1. amorphous form of InGaZnO4, In atom (bonded to 5 O; to 6 O without the defect; 2.56 Å from the defect) at an O vacancy holding two H (charge 0; as two H on metals; the missing O was bonded to 3 In and 1 Ga; nearest metals Ga at 1.7 Å, In at 2.1 Å, In at 2.3 Å, In at 2.6 Å and Zn at 3.4 Å): LAK on r2SCAN geometries (remark: such values missed their lab check, which had only other elements; a learned potential made the glass) ¹¹⁵In C_Q 145 MHz